Computed values

Si2N2O (space group Cmc21), P on Si's site, charge -1, C1 symmetry; HSE06 at r2SCAN's lattice; bond length P-O (at the defect): 1.603 Å